Q: What does SOGGA give for AlAs$_4$Ga$_{10}$InP$_8$ (Cm) (remark: doubtful: it includes the strain energy of another functional's geometry)?
A: The mixing energy relative to InGa$_5$P$_4$As$_2$ and AlGa$_5$P$_4$As$_2$ in the P3m1 structure is -1.749 meV per atom.